DFT results

[DFT-r2SCAN] KFeAgF6 (C2), neutral F vacancy (site 2 of 3), 27-atom cell: net spin moment of the cell = 13 μB, largest spin moment on one atom = 4.085 μB
[revPBE0] GeSi₂ (P6₃/mmc), neutral Si vacancy (V_Si) (next to 4 Si), 36 atoms/cell (remark: doubtful: the moment doesn't fit the electron count, so bands are partly filled on this k-mesh): net spin moment of the cell = 1 μB, largest spin moment on one atom = 0.115 μB
[DFT-r2SCAN] (110) Fe₂TiZr surface (P4/mmm), t_film = 4.3 Å (remark: doubtful): net moment = 0.51 μB/atom
[PET-OMat-S (machine-learned potential)] CoAuIn₂Sb₂ (R3̄m): energy of formation = -0.07 eV/atom
[DFT-PBEsol] (112̄0) Zn₄HgS₃Te₂ surface (R3m), t_film = 8.1 Å: surface energy = 0.23 J/m2
[DFT-PBEsol] CoNb (Pnma): volume = 13.9 Å³/atom
[DFT-PBEsol] InAgAu, (001) film, film thickness ~9 Å: lattice constant a = 3.570 Å, mean distance to the nearest neighbour = 2.759 Å, height between the outermost atoms = 6.904 Å
[DFT-r2SCAN] (100) AlIr₂NbCa surface (I4̄m2), t_film = 4.1 Å: mean distance to the nearest neighbour = 2.529 Å, distance between the film's outermost nuclei = 2.165 Å, shortest distance between two atoms = 2.417 Å